Computed values

rhombohedral BaPH [R3m] by GLLB-SC → hole mass (harmonic mean over directions) 0.431 m_e
Rb3LuCl6 [R-3] by DFT-LDA → hole mass (harmonic mean over directions) 1.358 m_e
CdSnO3 [C2/m] by MVS (remark: doubtful) → hole mass (harmonic mean over directions) 1.681 m_e
In4Bi3SbS12 [Pm] by DFT (PBEsol) → hole mass (harmonic mean over directions) 0.985 m_e, shear modulus (Hill average) 17.07 GPa, Young's modulus (Hill average) 44.69 GPa, highest zone-centre vibration of the computed cell 312.7 cm⁻¹, energy of mixing from InSbS3 and InBiS3 in the Pnma structure 0.988 meV/atom, Poisson's ratio (Hill average) 0.309
GaPOSe2S [P1] by TASK → hole mass (harmonic mean over directions) 1.584 m_e
trigonal CdBe5S5Se [P3m1] by r²SCAN-L → hole mass (harmonic mean over directions) 0.725 m_e
tetragonal ordered ZnS0.2Se0.8 [I-4m2] by DFT (r2SCAN) → hole mass (harmonic mean over directions) 0.304 m_e
cubic Sr2AlAsO6 [Fm-3m] by HLE16 (remark: doubtful) → hole mass (harmonic mean over directions) 1.156 m_e